DFT (PBE) gives In2GaAlAs4 in #6 a ⟨d_NN⟩ (As site, 4-fold coordination) of 2.583 Å.